DFT results

Task: estimate the HSE06 on r2SCAN geometries result for an O atom (bonded to 3 In and 1 Zn; 3.60 Å from the defect) at interstitial H (charge +1; as a hydroxyl; nearest metals Ga at 2.3 Å, Zn at 2.5 Å, Zn at 2.5 Å, In at 2.6 Å and Zn at 2.7 Å) in amorphous InGaZnO4 (remark: such values missed their lab check; a learned potential made the glass).
Answer: quadrupole coupling C_Q of ¹⁷O 2.17 MHz